MgLiSb [P6_3mc] was studied in r²SCAN+rVV10, where its shear modulus μ equals 20 GPa and its Young's modulus equals 51 GPa.
AgSbO3 [R-3c] was studied in DFT (r2SCAN), where its shear modulus μ equals 87 GPa and its Young's modulus equals 225 GPa.
Within DFT (r2SCAN), Ti5MoN6 [P4/mmm] is found to have a shear modulus μ of 167 GPa and a Young's modulus of 421 GPa.
Hf12PbGe4C6Bi [P-6] was studied in DFT (r2SCAN), where its shear modulus μ equals 93 GPa and its Young's modulus equals 231 GPa.